{"compound": "SrZnO2", "space_group": "Pnma, No. 62", "method": "HSE06", "lowest q = 0 optical phonon frequency ν_opt (minus sign if imaginary) [cm-1]": 44.36}